Calculated properties

## BaMoF6 [#148]
PET-OMat-S (machine-learned potential) results
remark: doubtful
lowest optical phonon at the zone centre (negative if imaginary): 36.68 cm⁻¹

## antimony selenobromide (SbSeBr) [#156]
HSE06+D3 results
lattice constant a: 4.016 Å
lattice constant c: 6.500 Å
density: 5.133 g/cm³
mean distance to the nearest neighbour: 2.839 Å
mean distance from Br to its 3 nearest neighbours: 2.988 Å
observed: SbSeBr (Pnma): density 5.57 g/cm³ (298 K, X-ray)

## Sc2GaAlN4 [#156]
LDA+SOC results
elastic constant C13: 133.2 GPa
elastic constant C33: 225.9 GPa
elastic constant C44: 58.92 GPa
Poisson's ratio (Hill average): 0.335
longitudinal speed of sound in a polycrystal: 7.921 km/s
transverse speed of sound in a polycrystal: 3.948 km/s

## Sc2YAl3N6 [#156]
r2SCAN results
remark: doubtful
lattice thermal conductivity along the c axis at 300 K: 7.792 W/(m K)

## Li3NbSe2Te2 [#35]
HSE06 results
remark: without LO-TO splitting
top optical phonon: 391 cm⁻¹

## Zn3Al [#187]
WC results
remark: doubtful
mean Fermi velocity: 9.610 10⁵ m/s

## Pb2CdS3 [#164]
PBEsol results
elastic Debye temperature: 221.5 K

## Mg5Ti3 [#139]
HISS results
computed band gap: 0.00 eV

## HgAlSF [#156]
r2SCAN results
hole mass (harmonic mean over directions): 0.708 m_e

## magnesium oxide (MgO) [#156]
revPBE0 results
computed band gap: 6.03 eV
observed: MgO (rock salt, Fm-3m): band gap 7.7 eV

## HgTl2PbBr4 [#12], (010) plane strained biaxially by -2.25%
r2SCAN results
energy relative to the unstrained cell: 2.675 meV/atom
mean in-plane stress, positive in tension: -0.561 GPa

## LuAuOS [#67]
PBEsol results
volume: 16.6 Å³ per atom

## BaSrF2Br2 [#99]
revTPSS results
remark: doubtful: it includes the strain energy of another functional's geometry
energy of formation: -3.18 eV per atom

## MgZrPdZn [#216]
MS2 results
energy of formation: -0.49 eV per atom

## BaPdAs [P-6m2]
r2SCAN results
electrons' mean free path at 300 K: 5.723 nm

## GaScIn2N4 [#65]
r2SCAN results
computed smallest direct gap: 1.318 eV

## LaInO3 [P63/mmc], -3% uniaxial strain along [11-20]
LDA results
energy relative to the unstrained cell: 6.316 meV/atom
uniaxial stress, positive in tension: -4.344 GPa

## dimanganese nitride (Mn2N) [#194], (0001) plane strained biaxially by +1.2%
OFR2 results
volume: 8.7 Å³ per atom

## CsAg2F3 [#71]
r2SCAN results
computed band gap: 0.95 eV

## Sc4Au3 [R-3m]
SevenNet-l3i5 (machine-learned potential) results
remark: without LO-TO splitting
top optical phonon: 221 cm⁻¹

## RbLiGeF6 [#149]
PBEsol results
remark: without LO-TO splitting
top optical phonon: 585 cm⁻¹

## ZrNbCO [#123]
MACE-MPA-0 (machine-learned potential) results
bulk modulus: 295 GPa

## chalcopyrite cadmium tin arsenide, (100) plane strained biaxially by -1.5%
r2SCAN results
volume: 28.0 Å³ per atom

## SrRh2B2N [I4/mmm], at 2.5 GPa
r2SCAN results
lattice constant a: 3.834 Å
lattice constant c: 10.11 Å
density: 7.355 g/cm³
mean distance to the nearest neighbour: 1.903 Å
shortest distance from Rh to its first shell of neighbours: 2.209 Å
longest distance from Rh to its first shell of neighbours: 2.209 Å